transition-state theory on PBEsol with r²SCAN+rVV10's prefactor predicts that a single Ru adatom on Mo(211) (remark: the same calculation in r2SCAN+rVV10 missed its lab check on barriers; the prefactor is assumed, and may be tenfold off) has a single-path rate of place exchange between adatom and surface atom at 25 °C of 5e-11 s⁻¹, a single-path rate of place exchange between adatom and surface atom at 100 °C of 1.8e-06 s⁻¹, a single-path rate of place exchange between adatom and surface atom at 250 °C of 0.29 s⁻¹ and a single-path rate of place exchange between adatom and surface atom at 400 °C of 230 s⁻¹.